Relaxed structures from a DFT study of Mn substituting for Al at the coincidence interface of RuAl(110) with Ti(0001)

They can include metastable forms and reference structures, such as a clean host or a free molecule. Learned potentials proposed many of the starting structures, and made any amorphous part.

A periodic cell (Al59MnRu60Ti72, net moment 2.6 μB), relaxed in r2SCAN with the first 38 atoms held:
192
Lattice="8.9482 4.2182 0 -2.9827 12.6547 0 -0.1492 -0.9537 22.2344" pbc="T T T"
Ti 2.856 1.254 19.24
Ti 2.778 13.701 19.25
Ti -0.05 1.439 19.283
Ti -1.22 3.969 19.327
Ti 4.975 8.47 19.323
Ti 6.72 10.925 19.283
Ti 3.974 11.203 19.319
Ti 5.659 13.474 19.33
Ti 6.041 5.853 19.366
Ti 3.259 6.085 19.406
Ti 0.498 6.358 19.377
Ti 2.273 8.807 19.404
Ti -0.477 9.043 19.405
Ti 7.348 3.346 19.546
Ti 4.458 3.516 19.536
Ti 1.592 3.727 19.467
Ti 1.17 11.446 19.471
Ti -1.696 11.624 19.53
Ru 5.856 7.551 21.419
Ru 5.816 11.782 21.43
Ru -0.094 3.385 21.458
Ru 2.894 3.369 21.535
Ru -0.136 7.584 21.454
Ru 2.866 7.565 21.456
Ru -0.166 11.747 21.544
Ru 2.815 11.728 21.479
Ru -0.139 -0.886 21.566
Ru 5.859 3.344 21.566
Al 1.38 1.241 21.705
Al 4.337 1.221 21.696
Al -1.605 5.46 21.748
Al 4.301 13.88 21.736
Al 4.407 5.44 21.793
Al 7.379 5.45 21.752
Al 1.424 5.458 21.792
Al -1.681 9.682 21.786
Al 1.304 9.677 21.804
Al 4.324 9.673 21.759
Ru 0.035 2.188 1.523
Ru 3.003 2.178 1.505
Al 1.524 4.292 1.512
Al 4.504 4.285 1.538
Al 7.475 4.286 1.545
Ru 0.024 6.396 1.541
Ru 6.009 6.404 1.549
Al -1.484 8.503 1.495
Al 1.509 8.507 1.503
Al 4.502 8.509 1.493
Al 7.49 8.512 1.49
Ru 5.987 10.614 1.533
Al -1.482 12.725 1.538
Al 1.5 12.721 1.516
Al 4.479 12.718 1.493
Ru 2.987 14.823 1.515
Ru 5.96 14.824 1.542
Ru 3.022 6.398 1.561
Ru -0.002 10.61 1.564
Ru 2.998 10.612 1.553
Ru 0.012 0.061 3.632
Al 1.517 2.171 3.65
Al 4.487 2.169 3.648
Ru 0.027 4.283 3.615
Ru 3.006 4.28 3.63
Ru 5.985 4.278 3.638
Ru 0.013 8.498 3.617
Ru 3.003 8.502 3.614
Ru 5.99 8.504 3.609
Ru 0.012 12.713 3.626
Ru 2.995 12.712 3.617
Ru 5.979 12.711 3.61
Al -1.469 6.389 3.667
Al 1.514 6.392 3.672
Al 4.503 6.391 3.674
Al 7.487 6.392 3.663
Al -1.488 10.605 3.675
Al 1.502 10.604 3.678
Al 4.491 10.606 3.67
Al 4.479 14.822 3.66
Al 1.524 4.279 5.726
Al 4.499 4.28 5.744
Al 7.473 4.276 5.75
Al -1.479 8.497 5.721
Al 1.507 8.497 5.723
Al 4.493 8.5 5.714
Al 7.488 8.499 5.711
Al -1.491 12.711 5.726
Al 1.494 12.712 5.712
Al 4.488 12.712 5.706
Ru 0.022 2.169 5.759
Ru 3.001 2.163 5.763
Ru 0.024 6.391 5.776
Ru 3.006 6.39 5.776
Ru 5.988 6.39 5.767
Ru 0.009 10.607 5.785
Ru 2.994 10.608 5.781
Ru 5.985 10.605 5.772
Ru 2.993 14.819 5.764
Ru 5.973 14.82 5.769
Al 1.514 2.161 7.846
Ru 0.043 4.278 7.837
Ru 3.003 8.487 7.846
Ru 6 8.488 7.82
Ru 2.952 12.702 7.835
Ru 5.954 12.704 7.837
Ru 0.022 0.044 7.885
Al 4.483 2.168 7.855
Ru 3.016 4.28 7.874
Ru 5.992 4.273 7.892
Al -1.47 6.379 7.885
Al 1.522 6.385 7.897
Al 4.502 6.38 7.882
Al 7.488 6.377 7.857
Ru 0.006 8.484 7.857
Al -1.495 10.585 7.885
Al 1.495 10.582 7.905
Al 4.487 10.592 7.882
Ru 0.011 12.696 7.862
Al 4.474 14.816 7.866
Al 4.55 8.472 9.825
Al 7.535 8.47 9.823
Al 4.399 12.695 9.827
Al 1.555 4.277 9.872
Al 4.509 4.284 9.924
Al 7.471 4.266 9.93
Al -1.532 8.458 9.851
Al 1.513 8.462 9.868
Al -1.498 12.681 9.912
Mn 1.435 12.706 9.912
Ru 0.044 2.172 10.061
Ru 2.993 2.152 10.057
Ru 6.026 6.415 10.098
Ru 2.948 14.79 10.07
Ru 5.933 14.758 10.125
Ru 0.021 6.357 10.19
Ru 3.037 6.417 10.174
Ru -0.015 10.548 10.161
Ru 2.973 10.577 10.153
Ru 5.974 10.57 10.157
Ti 4.404 2.054 12.094
Ti 1.514 2.211 12.074
Ti 7.581 6.591 12.096
Ti 4.303 14.509 12.115
Ti 4.729 6.786 12.2
Ti 6.397 9.188 12.205
Ti 3.665 9.443 12.233
Ti -1.809 10.07 12.225
Ti 5.441 11.903 12.216
Ti 2.671 12.165 12.199
Ti 0.238 4.753 12.263
Ti 1.943 7.049 12.338
Ti -0.782 7.352 12.306
Ti 0.972 9.83 12.275
Ti -0.14 12.385 12.308
Ti -0.05 -0.091 12.367
Ti 6.003 4.313 12.386
Ti 3.092 4.539 12.353
Ti 2.897 1.331 14.522
Ti 0.064 1.543 14.534
Ti 3.903 11.118 14.542
Ti 5.574 13.493 14.519
Ti 2.755 13.743 14.495
Ti 7.391 3.387 14.647
Ti 4.533 3.623 14.644
Ti 1.687 3.836 14.615
Ti -1.131 4.054 14.578
Ti 6.197 5.964 14.57
Ti 3.38 6.171 14.626
Ti 0.56 6.379 14.642
Ti 5.021 8.489 14.592
Ti 2.221 8.736 14.616
Ti -0.568 9 14.575
Ti 6.693 10.854 14.579
Ti 1.122 11.381 14.604
Ti -1.684 11.608 14.627
Ti 4.341 1.972 16.977
Ti 1.473 2.194 16.988
Ti 7.591 6.625 16.99
Ti 4.805 6.873 17.025
Ti -0.782 7.404 17.015
Ti 6.482 9.265 17.014
Ti 3.683 9.521 16.996
Ti 0.887 9.752 17.037
Ti -1.913 9.96 17.03
Ti 5.337 11.859 16.972
Ti 2.523 12.065 17.01
Ti 4.211 14.401 16.996
Ti -0.127 -0.181 17.096
Ti 5.979 4.265 17.118
Ti 3.148 4.503 17.119
Ti 0.342 4.771 17.077
Ti 2.014 7.143 17.069
Ti -0.289 12.266 17.066

A slab (Al59MnRu60Ti72, net moment 19 μB), relaxed in r2SCAN with the first 38 atoms held:
192
Lattice="8.9482 4.2182 0 -2.9827 12.6547 0 0 0 32.91" pbc="T T F"
Ti -0.05 1.439 13.501
Ti 7.728 8.187 13.545
Ti 4.975 8.47 13.54
Ti 6.72 10.925 13.5
Ti 3.974 11.203 13.536
Ti 5.659 13.474 13.548
Ti 2.778 13.701 13.467
Ti -0.127 13.909 13.457
Ti 6.041 5.853 13.583
Ti 3.259 6.085 13.623
Ti 0.498 6.358 13.594
Ti 2.273 8.807 13.621
Ti -0.477 9.043 13.622
Ti 1.592 3.727 13.684
Ti 1.17 11.446 13.688
Ti -1.696 11.624 13.747
Ti 4.458 3.516 13.753
Ti 4.365 16.001 13.763
Ru 5.856 7.551 15.637
Ru 5.816 11.782 15.647
Ru -0.094 3.385 15.675
Ru -0.136 7.584 15.672
Ru 2.866 7.565 15.673
Ru 2.815 11.728 15.696
Ru 5.859 3.344 15.783
Ru 2.894 3.369 15.753
Ru -0.166 11.747 15.761
Ru 5.826 15.987 15.783
Al 1.38 1.241 15.922
Al 1.354 13.876 15.913
Al 4.407 5.44 16.011
Al 7.379 5.45 15.969
Al 1.424 5.458 16.01
Al -1.681 9.682 16.003
Al 1.304 9.677 16.021
Al 4.324 9.673 15.977
Al 7.343 9.678 15.965
Al 4.301 13.88 15.953
Ti 1.516 2.212 6.514
Ti 0.366 4.778 6.55
Ti 7.645 6.649 6.512
Ti 4.83 6.88 6.529
Ti 2.022 7.125 6.535
Ti -0.786 7.365 6.516
Ti 6.493 9.222 6.527
Ti 3.682 9.453 6.525
Ti 0.881 9.701 6.536
Ti -1.93 9.941 6.522
Ti 5.338 11.819 6.498
Ti 2.509 12.051 6.51
Ti -0.307 12.276 6.541
Ti 4.188 14.399 6.515
Ti 1.356 14.638 6.521
Ti 5.999 4.294 6.558
Ti 3.183 4.541 6.561
Ti 5.83 16.715 6.557
Ti 6.708 10.843 8.741
Ti 3.888 11.077 8.738
Ti 5.564 13.431 8.745
Ti 2.744 13.663 8.739
Ti 0.077 1.47 8.754
Ti 4.551 3.583 8.815
Ti 1.738 3.804 8.802
Ti 6.203 5.918 8.766
Ti 3.38 6.155 8.786
Ti 0.571 6.389 8.778
Ti 7.867 8.25 8.779
Ti 5.052 8.49 8.782
Ti 2.238 8.729 8.796
Ti -0.573 8.97 8.778
Ti 1.073 11.312 8.78
Ti -1.745 11.538 8.808
Ti -0.086 13.894 8.751
Ti 4.38 15.998 8.816
Ti 1.463 2.199 11.225
Ti 7.579 6.622 11.223
Ti 4.795 6.87 11.241
Ti -0.788 7.392 11.222
Ti 6.479 9.264 11.239
Ti 3.679 9.511 11.232
Ti 5.327 11.849 11.19
Ti 2.503 12.053 11.225
Ti 4.213 14.398 11.231
Ti 1.352 14.634 11.217
Ti 5.976 4.261 11.321
Ti 3.152 4.507 11.322
Ti 0.348 4.778 11.287
Ti 2.005 7.14 11.266
Ti 0.888 9.742 11.262
Ti -1.913 9.947 11.253
Ti -0.303 12.254 11.272
Ti 5.829 16.686 11.301
Al 7.342 7.563 17.947
Ru -0.113 1.238 17.971
Al 1.373 3.343 17.968
Al 4.356 3.337 17.992
Ru -0.123 5.448 17.986
Ru 2.874 5.451 18.011
Ru 5.862 5.456 17.999
Al -1.633 7.553 17.955
Al 1.362 7.558 17.962
Al 4.356 7.56 17.954
Ru -0.15 9.662 18.01
Ru 2.852 9.664 17.998
Ru 5.838 9.665 17.978
Al -1.627 11.776 17.994
Al 1.355 11.771 17.972
Al 4.332 11.769 17.954
Ru -0.127 13.885 17.955
Ru 2.84 13.872 17.966
Ru 5.813 13.873 17.992
Al 4.347 15.991 18
Al 1.37 1.229 20.092
Ru -0.124 3.339 20.08
Ru 2.856 3.338 20.089
Ru 5.838 3.336 20.095
Al 7.339 5.45 20.106
Al 1.366 5.45 20.111
Al 4.358 5.45 20.117
Ru -0.132 7.554 20.079
Ru 2.857 7.561 20.082
Ru 5.846 7.563 20.078
Al -1.635 9.66 20.115
Al 1.355 9.661 20.105
Al 4.348 9.662 20.105
Al 7.334 9.666 20.096
Ru -0.129 11.772 20.091
Ru 2.85 11.766 20.088
Ru 5.831 11.765 20.082
Al 1.361 13.88 20.093
Al 4.334 13.879 20.105
Ru 5.837 15.991 20.094
Ru -0.124 1.229 22.209
Al 1.361 3.339 22.192
Al 4.345 3.34 22.195
Ru -0.136 5.448 22.212
Ru 2.853 5.453 22.22
Ru 5.845 5.452 22.218
Al -1.625 7.554 22.191
Al 1.365 7.557 22.19
Al 4.35 7.556 22.191
Al 7.329 7.558 22.191
Ru -0.123 9.662 22.214
Ru 2.868 9.664 22.224
Ru 5.826 9.665 22.222
Al -1.618 11.772 22.196
Al 1.366 11.771 22.196
Al 4.345 11.773 22.195
Ru -0.129 13.883 22.207
Ru 2.848 13.878 22.215
Ru 5.836 13.877 22.219
Al 4.347 15.989 22.197
Al 1.364 1.229 24.311
Ru -0.134 3.333 24.294
Ru 2.851 3.344 24.295
Ru 5.838 3.338 24.296
Al 1.35 5.437 24.312
Al 4.35 5.446 24.305
Al 7.343 5.432 24.311
Ru -0.129 7.555 24.289
Ru 2.865 7.561 24.302
Ru 5.831 7.562 24.303
Al -1.608 9.675 24.311
Al 1.362 9.664 24.316
Mn 4.347 9.664 24.335
Al 7.329 9.665 24.316
Ru -0.121 11.779 24.295
Ru 2.861 11.767 24.306
Ru 5.827 11.768 24.305
Al 1.35 13.898 24.309
Al 4.342 13.884 24.303
Ru 5.841 15.987 24.297
Ru -0.123 1.23 26.41
Al 1.367 3.342 26.381
Al 4.347 3.334 26.377
Ru -0.121 5.446 26.408
Ru 2.866 5.461 26.392
Ru 5.836 5.46 26.395
Al -1.61 7.552 26.383
Al 1.353 7.558 26.382
Al 4.348 7.579 26.396
Al 7.34 7.559 26.387
Ru -0.136 9.664 26.407
Ru 2.847 9.663 26.402
Ru 5.846 9.664 26.402
Al 4.344 11.749 26.399
Al -1.623 11.768 26.383
Al 1.352 11.769 26.39
Ru -0.131 13.881 26.409
Ru 2.856 13.868 26.393
Ru 5.825 13.867 26.392
Al 4.344 15.995 26.377

A slab (Al59MnRu60Ti72, net moment 19.3 μB), relaxed in r2SCAN with the first 38 atoms held:
192
Lattice="8.9482 4.2182 0 -2.9827 12.6547 0 0 0 32.91" pbc="T T F"
Ti -0.05 1.439 13.501
Ti 7.728 8.187 13.545
Ti 4.975 8.47 13.54
Ti 6.72 10.925 13.5
Ti 3.974 11.203 13.536
Ti 5.659 13.474 13.548
Ti 2.778 13.701 13.467
Ti -0.127 13.909 13.457
Ti 6.041 5.853 13.583
Ti 3.259 6.085 13.623
Ti 0.498 6.358 13.594
Ti 2.273 8.807 13.621
Ti -0.477 9.043 13.622
Ti 1.592 3.727 13.684
Ti 1.17 11.446 13.688
Ti -1.696 11.624 13.747
Ti 4.458 3.516 13.753
Ti 4.365 16.001 13.763
Ru 5.856 7.551 15.637
Ru 5.816 11.782 15.647
Ru -0.094 3.385 15.675
Ru -0.136 7.584 15.672
Ru 2.866 7.565 15.673
Ru 2.815 11.728 15.696
Ru 5.859 3.344 15.783
Ru 2.894 3.369 15.753
Ru -0.166 11.747 15.761
Ru 5.826 15.987 15.783
Al 1.38 1.241 15.922
Al 1.354 13.876 15.913
Al 4.407 5.44 16.011
Al 7.379 5.45 15.969
Al 1.424 5.458 16.01
Al -1.681 9.682 16.003
Al 1.304 9.677 16.021
Al 4.324 9.673 15.977
Al 7.343 9.678 15.965
Al 4.301 13.88 15.953
Ti 1.532 2.217 6.517
Ti 7.66 6.656 6.515
Ti 4.846 6.886 6.531
Ti 2.038 7.131 6.538
Ti -0.77 7.371 6.519
Ti 6.509 9.228 6.529
Ti 3.698 9.459 6.528
Ti 0.897 9.707 6.539
Ti -1.914 9.947 6.526
Ti 5.354 11.825 6.502
Ti 2.525 12.057 6.512
Ti -0.291 12.283 6.543
Ti 4.204 14.405 6.518
Ti 1.372 14.644 6.524
Ti 6.015 4.3 6.559
Ti 3.199 4.547 6.563
Ti 0.382 4.784 6.553
Ti 5.846 16.721 6.559
Ti 6.722 10.848 8.744
Ti 3.902 11.082 8.74
Ti 5.578 13.437 8.748
Ti 2.758 13.668 8.742
Ti 0.09 1.475 8.755
Ti 4.565 3.589 8.817
Ti 1.752 3.809 8.804
Ti 6.217 5.923 8.768
Ti 3.394 6.16 8.789
Ti 0.585 6.394 8.781
Ti 7.881 8.256 8.782
Ti 5.066 8.496 8.783
Ti 2.252 8.734 8.798
Ti -0.56 8.975 8.78
Ti 1.087 11.317 8.782
Ti -1.732 11.543 8.81
Ti -0.072 13.899 8.754
Ti 4.393 16.004 8.818
Ti 1.469 2.202 11.226
Ti 7.587 6.625 11.224
Ti 4.802 6.873 11.241
Ti -0.781 7.395 11.224
Ti 6.486 9.267 11.24
Ti 3.685 9.514 11.233
Ti 5.333 11.851 11.191
Ti 2.509 12.056 11.225
Ti 4.218 14.401 11.233
Ti 1.358 14.637 11.219
Ti 5.983 4.264 11.32
Ti 3.16 4.51 11.323
Ti 0.355 4.781 11.288
Ti 2.012 7.143 11.268
Ti 0.895 9.745 11.264
Ti -1.907 9.95 11.255
Ti -0.296 12.256 11.273
Ti 5.836 16.688 11.3
Al 7.342 7.563 17.947
Ru -0.113 1.239 17.972
Al 1.374 3.343 17.968
Al 4.356 3.337 17.992
Ru -0.125 5.448 17.988
Ru 2.873 5.45 18.011
Ru 5.861 5.454 17.998
Al -1.632 7.554 17.953
Al 1.362 7.557 17.962
Al 4.355 7.561 17.952
Ru -0.148 9.663 18.012
Ru 2.85 9.665 18
Ru 5.838 9.666 17.98
Al -1.625 11.776 17.995
Al 1.355 11.771 17.974
Al 4.33 11.77 17.953
Ru -0.127 13.884 17.955
Ru 2.84 13.874 17.965
Ru 5.813 13.875 17.991
Al 4.346 15.992 17.998
Al 1.371 1.229 20.092
Ru -0.125 3.339 20.079
Ru 2.856 3.337 20.09
Ru 5.839 3.336 20.095
Al 1.364 5.45 20.112
Al 4.357 5.448 20.116
Al 7.339 5.449 20.105
Ru -0.133 7.555 20.079
Ru 2.858 7.557 20.078
Ru 5.844 7.559 20.073
Al -1.631 9.663 20.111
Al 1.359 9.661 20.117
Al 4.347 9.663 20.106
Al 7.331 9.666 20.104
Ru -0.126 11.773 20.098
Ru 2.848 11.771 20.091
Ru 5.831 11.771 20.076
Al 1.36 13.883 20.095
Al 4.332 13.88 20.1
Ru 5.836 15.993 20.091
Ru -0.127 1.231 22.206
Al 1.364 3.337 22.193
Al 4.347 3.336 22.194
Ru -0.127 5.448 22.217
Ru 2.856 5.449 22.22
Ru 5.84 5.449 22.217
Al -1.625 7.557 22.192
Al 1.361 7.56 22.185
Al 4.348 7.558 22.187
Al 7.331 7.557 22.186
Ru -0.134 9.671 22.22
Ru 2.856 9.672 22.218
Ru 5.841 9.664 22.209
Al -1.626 11.775 22.195
Al 1.363 11.773 22.215
Al 4.351 11.773 22.19
Ru -0.129 13.876 22.212
Ru 2.855 13.875 22.215
Ru 5.833 13.882 22.206
Al 4.348 15.992 22.202
Al 1.354 1.238 24.291
Ru -0.13 3.343 24.293
Ru 2.858 3.339 24.297
Ru 5.842 3.339 24.301
Al 1.362 5.449 24.323
Al 4.35 5.449 24.322
Al 7.337 5.446 24.315
Ru -0.134 7.557 24.295
Ru 2.852 7.558 24.293
Ru 5.842 7.554 24.292
Al -1.639 9.657 24.3
Al 1.359 9.66 24.301
Al 4.355 9.657 24.296
Al 7.323 9.668 24.317
Ru 5.821 11.769 24.303
Al 1.366 13.889 24.296
Al 4.361 13.891 24.299
Ru 5.851 15.997 24.307
Ru -0.123 11.775 24.353
Ru 2.847 11.773 24.352
Ru -0.095 1.242 26.409
Al 1.356 3.373 26.381
Al 4.352 3.353 26.383
Ru -0.145 5.449 26.414
Ru 2.856 5.448 26.413
Ru 5.856 5.447 26.413
Al -1.643 7.53 26.382
Al 1.357 7.542 26.378
Al 4.355 7.523 26.377
Al 7.33 7.556 26.384
Ru -0.144 9.649 26.382
Ru 2.858 9.648 26.379
Ru 5.806 9.652 26.411
Al -1.614 11.772 26.425
Mn 1.362 11.773 26.426
Al 4.339 11.774 26.423
Ru -0.132 13.899 26.376
Ru 2.866 13.897 26.379
Ru 5.836 13.883 26.413
Al 4.369 16.018 26.388

A slab (Al59MnRu60Ti72, net moment 20.6 μB), relaxed in r2SCAN with the first 38 atoms held:
192
Lattice="8.9482 4.2182 0 -2.9827 12.6547 0 0 0 32.91" pbc="T T F"
Ti -0.05 1.439 13.501
Ti 7.728 8.187 13.545
Ti 4.975 8.47 13.54
Ti 6.72 10.925 13.5
Ti 3.974 11.203 13.536
Ti 5.659 13.474 13.548
Ti 2.778 13.701 13.467
Ti -0.127 13.909 13.457
Ti 6.041 5.853 13.583
Ti 3.259 6.085 13.623
Ti 0.498 6.358 13.594
Ti 2.273 8.807 13.621
Ti -0.477 9.043 13.622
Ti 1.592 3.727 13.684
Ti 1.17 11.446 13.688
Ti -1.696 11.624 13.747
Ti 4.458 3.516 13.753
Ti 4.365 16.001 13.763
Ru 5.856 7.551 15.637
Ru 5.816 11.782 15.647
Ru -0.094 3.385 15.675
Ru -0.136 7.584 15.672
Ru 2.866 7.565 15.673
Ru 2.815 11.728 15.696
Ru 5.859 3.344 15.783
Ru 2.894 3.369 15.753
Ru -0.166 11.747 15.761
Ru 5.826 15.987 15.783
Al 1.38 1.241 15.922
Al 1.354 13.876 15.913
Al 4.407 5.44 16.011
Al 7.379 5.45 15.969
Al 1.424 5.458 16.01
Al -1.681 9.682 16.003
Al 1.304 9.677 16.021
Al 4.324 9.673 15.977
Al 7.343 9.678 15.965
Al 4.301 13.88 15.953
Ti 1.516 2.212 6.514
Ti 0.366 4.778 6.55
Ti 7.645 6.649 6.512
Ti 4.83 6.88 6.529
Ti 2.022 7.125 6.535
Ti -0.786 7.365 6.516
Ti 6.493 9.222 6.527
Ti 3.682 9.453 6.525
Ti 0.881 9.701 6.536
Ti -1.93 9.941 6.522
Ti 5.338 11.819 6.498
Ti 2.509 12.051 6.51
Ti -0.307 12.276 6.541
Ti 4.188 14.399 6.515
Ti 1.356 14.638 6.521
Ti 5.999 4.294 6.558
Ti 3.183 4.541 6.561
Ti 5.83 16.715 6.557
Ti 6.708 10.843 8.741
Ti 3.888 11.077 8.738
Ti 5.564 13.431 8.745
Ti 2.744 13.663 8.739
Ti 0.077 1.47 8.754
Ti 4.551 3.583 8.815
Ti 1.738 3.804 8.802
Ti 6.203 5.918 8.766
Ti 3.38 6.155 8.786
Ti 0.571 6.389 8.778
Ti 7.867 8.25 8.779
Ti 5.052 8.49 8.782
Ti 2.238 8.729 8.796
Ti -0.573 8.97 8.778
Ti 1.073 11.312 8.78
Ti -1.745 11.538 8.808
Ti -0.086 13.894 8.751
Ti 4.38 15.998 8.816
Ti 1.463 2.199 11.225
Ti 7.579 6.622 11.223
Ti 4.795 6.87 11.241
Ti -0.788 7.392 11.222
Ti 6.479 9.264 11.239
Ti 3.679 9.511 11.232
Ti 5.327 11.849 11.19
Ti 2.503 12.053 11.225
Ti 4.213 14.398 11.231
Ti 1.352 14.634 11.217
Ti 5.976 4.261 11.321
Ti 3.152 4.507 11.322
Ti 0.348 4.778 11.287
Ti 2.005 7.14 11.266
Ti 0.888 9.742 11.262
Ti -1.913 9.947 11.253
Ti -0.303 12.254 11.272
Ti 5.829 16.686 11.301
Al 7.342 7.563 17.947
Ru -0.113 1.238 17.971
Al 1.373 3.343 17.968
Al 4.356 3.337 17.992
Ru -0.123 5.448 17.986
Ru 2.874 5.451 18.011
Ru 5.862 5.456 17.999
Al -1.633 7.553 17.955
Al 1.362 7.558 17.962
Al 4.356 7.56 17.954
Ru -0.15 9.662 18.01
Ru 2.852 9.664 17.998
Ru 5.838 9.665 17.978
Al -1.627 11.776 17.994
Al 1.355 11.771 17.972
Al 4.332 11.769 17.954
Ru -0.127 13.885 17.955
Ru 2.84 13.872 17.966
Ru 5.813 13.873 17.992
Al 4.347 15.991 18
Al 1.37 1.229 20.092
Ru -0.124 3.339 20.08
Ru 2.856 3.338 20.089
Ru 5.838 3.336 20.095
Al 7.339 5.45 20.106
Al 1.366 5.45 20.111
Al 4.358 5.45 20.117
Ru -0.132 7.554 20.079
Ru 2.857 7.561 20.082
Ru 5.846 7.563 20.078
Al -1.635 9.66 20.115
Al 1.355 9.661 20.105
Al 4.348 9.662 20.105
Al 7.334 9.666 20.096
Ru -0.129 11.772 20.091
Ru 2.85 11.766 20.088
Ru 5.831 11.765 20.082
Al 1.361 13.88 20.093
Al 4.334 13.879 20.105
Ru 5.837 15.991 20.094
Ru -0.124 1.229 22.209
Al 1.361 3.339 22.192
Al 4.345 3.34 22.195
Ru -0.136 5.448 22.212
Ru 2.853 5.453 22.22
Ru 5.845 5.452 22.218
Al -1.625 7.554 22.191
Al 1.365 7.557 22.19
Al 4.35 7.556 22.191
Al 7.329 7.558 22.191
Ru -0.123 9.662 22.214
Ru 2.868 9.664 22.224
Ru 5.826 9.665 22.222
Al -1.618 11.772 22.196
Al 1.366 11.771 22.196
Al 4.345 11.773 22.195
Ru -0.129 13.883 22.207
Ru 2.848 13.878 22.215
Ru 5.836 13.877 22.219
Al 4.347 15.989 22.197
Al 1.364 1.229 24.311
Ru -0.134 3.333 24.294
Ru 2.851 3.344 24.295
Ru 5.838 3.338 24.296
Al 1.35 5.437 24.312
Al 4.35 5.446 24.305
Al 7.343 5.432 24.311
Ru -0.129 7.555 24.289
Ru 2.865 7.561 24.302
Ru 5.831 7.562 24.303
Al -1.608 9.675 24.311
Al 1.362 9.664 24.316
Mn 4.347 9.664 24.335
Al 7.329 9.665 24.316
Ru -0.121 11.779 24.295
Ru 2.861 11.767 24.306
Ru 5.827 11.768 24.305
Al 1.35 13.898 24.309
Al 4.342 13.884 24.303
Ru 5.841 15.987 24.297
Ru -0.123 1.23 26.41
Al 1.367 3.342 26.381
Al 4.347 3.334 26.377
Ru -0.121 5.446 26.408
Ru 2.866 5.461 26.392
Ru 5.836 5.46 26.395
Al -1.61 7.552 26.383
Al 1.353 7.558 26.382
Al 4.348 7.579 26.396
Al 7.34 7.559 26.387
Ru -0.136 9.664 26.407
Ru 2.847 9.663 26.402
Ru 5.846 9.664 26.402
Al 4.344 11.749 26.399
Al -1.623 11.768 26.383
Al 1.352 11.769 26.39
Ru -0.131 13.881 26.409
Ru 2.856 13.868 26.393
Ru 5.825 13.867 26.392
Al 4.344 15.995 26.377
